Compound & Symmetry & System & Theory & Remark & Result \\
\hline
amorphous HfO$_{2}$ with 6.7 OH per 100 Å² of surface & - & reaction O-H* + HfCp(NMe2)3 → O-Hf(C5H5)(NMe2)2* + HNMe2 (HfCp(NMe2)3 = (cyclopentadienyl)tris(dimethylamido)hafnium) at a full inhibitor layer of CF3COOH (bound by CF3COOH + OH* → C2O2F3* + H2O; 4.2 per nm²), 1.19 nm² cell & HSE06-D3(BJ)//r2SCAN+rVV10 & not checked against measurements; an unconfirmed saddle; one patch of a glass that a learned potential made & TS energy relative to separated reactants 1.00 eV; energy barrier with respect to the adsorbed state 1.60 eV; shift of the transition-state energy by the inhibitor, inhibited less uninhibited surface, each at its best site 2.75 eV \\
amorphous SiO2 with 4.1 OH per nm² & - & reaction OH* + Si(nBu)(OH)3 → C4H11O3Si* + H2O (Si(nBu)(OH)3 = butyltrihydroxysilane), 1.45 nm² cell, gas at 10 Pa & transition-state theory on optB88-vdW//r2SCAN+rVV10 & r2SCAN+rVV10 missed its lab check on sticking probabilities; one patch of a glass that a learned potential made; the adsorbed and transition states count from slightly different forms of the surface; the reference surface relaxed to a lower form; the slab has a lower form; with estimated vibrations & lg(r$_{net}$ / s⁻¹) per site, competing pathways excluded, T = 150 °C -2.9; lg(r$_{net}$ / s⁻¹) per site, competing pathways excluded, T = 250 °C -1.4; lg(r$_{net}$ / s⁻¹) per site, competing pathways excluded, T = 350 °C -1.6; lg(r$_{net}$ / s⁻¹) per site, competing pathways excluded, T = 450 °C -1.7 \\
Mo((CH3)3CN)(N(CH3)2)2 adsorbed on Mo(111) & - & - & optB88-vdW//rev-vdW-DF2 & the same calculation in rev-vdW-DF2 missed its lab check & formation energy relative to Mo(s), CH$_{4}$(g), NH$_{3}$(g) and H$_{2}$(g) 2.34 eV \\
Mg-doped, O-deficient anatase TiO$_{2}$ (1 Mg_Ti + 1 V_O in 16 f.u.) & - & lowest arrangement found, stress-free, space group Pm, the ideal anatase cell's axes a ≤ b, single domain at 0 K and fixed strain & PBEsol & the same calculation in r2SCAN+rVV10 missed its lab check; the cell is polar, so this may be a frozen ferroelectric's response & average static dielectric constant 49.2; a-axis static dielectric constant 58.8; static ε$_{r}$ along b 63.8; total (ionic + electronic) dielectric constant in the c direction 24.9 \\
a-InGaZnO$_{4}$ cooled at a rate of 270 × 10¹² K/s & - & O atom (bonded to 1 In, 1 Ga and 1 Zn; 3.79 Å from the defect) at interstitial H (charge +1; as a hydroxyl; nearest metals Ga at 2.3 Å, Ga at 2.7 Å, Zn at 2.7 Å, In at 2.8 Å and Zn at 3.0 Å) & LAK on r2SCAN geometries & such values missed their lab check; a learned potential made the glass & ¹⁷O QCC (C_Q) 3.62 MHz \\
Ru(10-15) with adsorbed cyclo-C(CHC)CCCHCH & - & - & rev-vdW-DF2 & this method missed its lab check & formation energy ΔE$_{f}$ with respect to gaseous CH$_{4}$ and H$_{2}$ 6.56 eV \\
gas-phase ion-pair formation e⁻ + GaMe(iPr) → Ga(iPr)⁺ + CH3⁻ + e⁻ & - & - & ωB97M-V//ωB97X-D3(BJ) & not checked against measurements & thermochemical threshold at 0 K 8.41 eV \\
gas-phase reaction NbCl4(OEt) → NbCl4 + OEt & - & - & a collision-limit estimate on ωB97M-V//PBE0-D3(BJ) & not checked against measurements; unsure, as CCSD(T) disagrees & log10 of the upper limit to the high-pressure-limit rate constant (s⁻¹) at 200 °C -14.0; log10 of the upper limit to the high-pressure-limit rate constant (s⁻¹) at 300 °C -8.1; log10 of the upper limit to the high-pressure-limit rate constant (s⁻¹) at 400 °C -4.0 \\
cubic InSb & F-43m, No. 216 & twinned slab bounded by two (111) twin boundaries three interplanar spacings apart, both faces together & HSE06 on r2SCAN geometries & not checked against measurements; the cell has little or no gap & fault energy per unit area 31.2 mJ/m² \\
first activated complex in the rupture of the Si–N bond of Si(NHSiH$_{3}$)$_{3}$–NH$_{2}$ (a cluster mimicking silicon nitride) by OH⁻ in aqueous medium & - & 3 further explicit waters, etchant at 1 mol/L, associative path; at this point: Si-O forms & B3LYP-D4/C-PCM & - & Si–N(leaving group) distance 1.751 Å; magnitude of the imaginary frequency ν‡ 123 cm^-1; d(Si–O) of the forming bond 2.569 Å; bond angle between the attacking and departing groups 79 deg \\
cubic W & Im-3m, No. 229 & Ag$_{W}$ defect & RPBE on r2SCAN geometries & not checked against measurements & dissolution energy of Ag, referenced to bulk Ag 2.46 eV \\
bare TiN(100) slab & - & reaction Ru(EtCp)(dmpd) → Ru(dmpd)* + EtCp* (Ru(EtCp)(dmpd) = (2,4-dimethylpentadienyl)(ethylcyclopentadienyl)ruthenium) at a full inhibitor layer of butanal (bound by butanal → C4H7O* + ½ H2; 5.6 per nm²), less one molecule per cell,, 1.78 nm² cell, gas at 10 Pa & transition-state theory on r2SCAN+rVV10 & not checked against measurements; a structure isn't fully relaxed; a surface atom is drawn up, over an unknown barrier; from a constrained structure, not a true saddle; its electronic state is in doubt; with estimated vibrations & log10 of the pre-exponential factor for the reaction from the adsorbed state in s⁻¹ at 250 °C 13.9; log k (base 10, k in s⁻¹) for the surface reaction from the adsorbed state at 250 °C -51.3 \\
otherwise clean Si(001)-2×1 & - & band of the Si-H stretch of SiH bonded to Ge and two Si (one mode per cell) at the reacting site before the step H* + H* → H2(g) (at the two atoms of one dimer (Si-H and Ge-H)), 2.4 nm² cell & r2SCAN+rVV10 & - & ⟨d⟩ of the stretching bonds 1.490 Å; axial component of the bond's Cartesian interatomic force constant 16.4 eV/Å² \\
polar orthorhombic (Pca21) Hf0.5Zr0.5O2 & - & (001) film at +2% biaxial strain, one quasi-random Hf16Zr16O64 cell & r2SCAN+rVV10 & - & CN_eff(Hf) 6.6; mean bond length around Hf 2.145 Å; CN_eff(Zr) 6.6; mean bond length around Zr 2.157 Å; CN_eff(O) 3.4; mean bond length around O 2.151 Å \\
aqueous cleavage of the Si-H bond of Si(OSiH3)3-H (a cluster model of silicon's native oxide) by HF with acetic acid & - & 3 further explicit waters, etchant at 1 mol/L, its parts already together, associative path & ωB97M-V/SMD//B3LYP-D4 & this method missed its lab check & ΔE$_{elec}$ of the reactant complex vs. separated reactants -27.3 kJ mol⁻¹; electronic energy of TS1 (Si–F bond formation) relative to the isolated reactants -4.9 kJ mol⁻¹; E$_{el}$(adduct intermediate) − E$_{el}$(separated reactants) -33.4 kJ mol⁻¹; TS2 electronic energy referenced to the free reactants (Si-H bond-breaking and H-transfer step) 14.9 kJ mol⁻¹; relative electronic energy of the product complex (separated reactants set to zero) -114.5 kJ mol⁻¹ \\
tetragonal Ru$_{2}$Al$_{3}$ & I4/mmm, No. 139 & Os2Al3-type structure, in tension along [001], other stresses relaxed & r2SCAN & - & length of the most stretched Ru–Al bond at 12.5% tensile strain 3.468 Å; length of the most stretched Ru–Al bond at 15% tensile strain 3.610 Å; length of the most stretched Ru–Al bond at 16.2% tensile strain 3.689 Å; length of the most stretched Ru–Al bond at 17.5% tensile strain 3.780 Å; length of the most stretched Ru–Al bond at 20% tensile strain 3.973 Å \\
a-Al$_{2}$O$_{3}$ functionalized with OH at 7.2 groups/nm² & - & Hf atom (in C12H33HfN4; bonded to 4 N, and to O of the surface) of reacted Hf(NEtMe)4 (turned into C12H33HfN4 (with H from the slab, on O)), coverage 0.45 per nm² & r2SCAN on r2SCAN+rVV10 geometries & one small patch, and a learned potential made the glass; the surface is metastable, as it has a lower form; other products may be lower & ground-state q$_{Bader}$(Hf) 2.40 e; QTAIM charge of Hf in the presence of the core hole, including the hole's charge 2.41 e; Bader electron gain ΔN of the adsorbate in response to core ionization (overestimates the transferred charge) 0.13 \\
the aqueous cleavage of the Si-N bond of SiF3-NH2 (a cluster model of silicon nitride) by HF2⁻ & - & 3 further explicit waters, etchant at 1 mol/L, associative path & LC-ωPBE-D3(BJ)/SMD//B3LYP-D4 & this method missed its lab check; no saddle was found, so a constrained structure stands in for it & Gibbs free energy of the first transition state (Si-F bond formation) relative to the separated reactants at 25 °C 35.1 kJ mol⁻¹ \\
amorphous InGaZnO_x (In/Ga/Zn molar ratio 5/1/3) & - & In atom (neighbours O at 1.99, 2.09, 2.15, 2.17 and 2.23 Å; nearest metal Zn at 2.93 Å; 2.33 Å from the defect) at an O vacancy (charge +2; the missing O was bonded to 3 In and 1 Zn; nearest metals In at 2.3 Å, In at 2.3 Å, Zn at 2.6 Å, In at 2.6 Å and In at 3.7 Å) & r2SCAN & such values missed their lab check, which had only other elements; a learned potential made the glass; the sign means little, as η is near 1 & C_Q (e²qQ/h) of ¹¹⁵In -271 MHz; EFG asymmetry parameter η 0.92 \\
uncovered (111) face of iridium & - & Cl atom (bonded to 3 Ir of the surface) of reacted HCl (split into Cl (on Ir) and H (on Ir)), coverage 0.98 per nm² & PBEsol ΔSCF on r2SCAN+rVV10 geometries & not checked against measurements; other products may be lower & Cl 2p3/2 XPS chemical shift referenced to Cl bonded to H in the free HCl molecule after addition of the adsorbate-free surface's work function -2.81 eV \\
β-Si3N4(0001) with 6.0 OH and 6.0 NH per nm² & - & reaction N-H* + HfI4 → N-HfI3* + HI, 1.50 nm² cell, gas at 10 Pa & transition-state theory on optB88-vdW//r2SCAN+rVV10 & r2SCAN+rVV10 missed its lab check on sticking probabilities; includes a surface proton's move; other bonds change too; the saddle may be that of another motion; the slab has a lower form; with estimated vibrations & log k (base 10, k in s⁻¹) for the surface reaction from the adsorbed state at 250 °C -6.9 \\
gaseous WH2Cl & - & name: chlorodihydridotungsten & r2SCAN-D4//ωB97X-D3(BJ) & not checked against measurements & IE_v 8.57 eV; adiabatic ionisation energy 8.41 eV; electron affinity at the fixed neutral geometry 1.10 eV; electron affinity E(optimized neutral) − E(optimized anion) 1.50 eV; vertical detachment energy (VDE) of the anion 2.15 eV \\
amorphous In-Zn oxide (In:Zn = 1:3) & - & O atom (bonded to 1 In and 3 Zn; 2.66 Å from the defect) at an O vacancy holding one H (charge -1; as H on metal; the missing O was bonded to 1 In and 3 Zn; nearest metals Zn at 1.5 Å, Zn at 1.7 Å, Zn at 1.8 Å, Zn at 2.6 Å and Zn at 2.9 Å) & LAK on r2SCAN geometries & such values missed their lab check; a learned potential made the glass; metals trap two of the electrons, and in HSE06 such forms are almost never as stable as charge +1 & ¹⁷O QCC (C_Q) -2.43 MHz \\
clean Si(001)-(2×1) under −1.5% biaxial strain & - & reaction Al (adatom) + Si (top layer) → Al (top layer) + Si (adatom) (an adatom's exchange into the top layer), 2.29 nm² cell & HSE06-D3(BJ)//r2SCAN+rVV10 & not checked against measurements; a lower path may exist & ΔE‡ 1.68 eV; reverse activation barrier with an intermediate as starting state 1.30 eV \\
F substituting for one Si atom at a depth of 4.6 Å in Si-terminated NiSi$_{2}$(111) & - & F relaxes off the site & r2SCAN+rVV10 on rescaled rev-vdW-DF2 geometries & the same calculation in rev-vdW-DF2 missed its lab check on pure metals & formation energy of substitutional F on the Si site relative to HF(g) − 1/2 H$_{2}$(g) and Si(s) 1.87 eV \\
cubic Y$_{2}$O$_{3}$ & - & Ru$_{i}$ defect & HSE06 & a lower state may be missing; a charge may not be stable; the carriers may be the host's own; this method missed its lab check & max. stable charge state q 5 e \\
SrPdGa3 & Cmcm & r2SCAN structure, axes c < a < b & r2SCAN + Boltzmann transport with a constant mean free path & this method missed its lab check; a component's sign depends on the scattering that is assumed & initial slope dρ_H/dB of the ordinary Hall resistivity for B ∥ a at 295 K (negative if electron-like) -0.066 ×10⁻¹⁰ m³/C; ordinary low-field Hall coefficient R$_{H}$ for B ∥ b at 295 K (negative for electrons) 0.161 ×10⁻¹⁰ m³/C; 295 K low-field ordinary Hall coefficient (B along c, electrons negative, holes positive) -5.37 ×10⁻¹⁰ m³/C; direction-averaged initial slope dρ_H/dB of the ordinary Hall resistivity at 295 K (negative if electron-like) -1.76 ×10⁻¹⁰ m³/C \\
glassy Ga$_{2}$O$_{3}$ & - & O atom (neighbours Ga at 1.84 Å (which has 4 O), Ga at 1.89 Å (4 O), Ga at 2.01 Å (6 O)), defect-free, quenched sample 3, 1 eV broadening, energy scale calibrated to ZnO's measured peak & r2SCAN with half a core hole & such values missed their lab check; a learned potential made the glass & O K-edge onset energy (σ = 0.25 Mb) 532.80 eV; absorption-weighted mean photon energy ⟨E⟩ at the O K edge from 528 to 548 eV 539.43 eV; O K-edge XAS peak position (1st of 4 peaks) 535.1 eV; energy of the 2nd of 4 peaks in the O K-edge XANES 536.8 eV; O K-edge absorption peak energy (3rd of 4 peaks) 539.1 eV; photon energy of the 4th of 4 absorption maxima at the oxygen K edge 544.8 eV \\
Si on the Sc site at the coincidence interface between Al$_{3}$Sc(111) and Ti-terminated TiN(111) & - & one solute atom per 0.87 nm², matched at 1:4 surface cells, rotated by 0°, TiN strained by -3.4% and -3.4% & r2SCAN & not checked against measurements; an idealized interface, with no sites tried inside the TiN; the conductor would break within itself first & E$_{seg}$,FS (substitutional site in bulk Al$_{3}$Sc, solute on the Al$_{3}$Sc fracture surface, negative if favourable) -0.98 eV \\
Cu & Fm-3m & free-standing 1.24 nm thick (111) film, 6 atomic layers, 300 K, current along [10-1] & PBEsol on rescaled r2SCAN geometries & not checked against measurements & ballistic Landauer conductance per width 19.4 G₀/nm; ballistic Landauer conductance per cross-sectional area G/A 1.22 ×10¹⁵ S/m²; specific ballistic conductance (G/A) divided by its bulk value 1.03; (σ/τ)/(σ/τ)_bulk at equal constant τ 0.984 \\
gas-phase reaction BiH2(NEtMe) → BiH3 + MeN=CHMe & - & - & PBE0-D3(BJ) & not checked against measurements & H$_{TS}$ − H$_{reactants}$ at 298 K, single step 235.3 kJ mol⁻¹; ΔS‡ (298 K, 1 bar), one step -5 J/(mol K) \\
amorphous InGaZnO_x (In/Ga/Zn molar ratio 4/2/3) & - & In atom (bonded to 5 O at 2.03 to 2.31 Å), defect-free, quenched sample 4 & LAK on r2SCAN geometries & such values missed their lab check, which had only other elements; a learned potential made the glass & C_Q (e²qQ/h) of ¹¹⁵In 234 MHz \\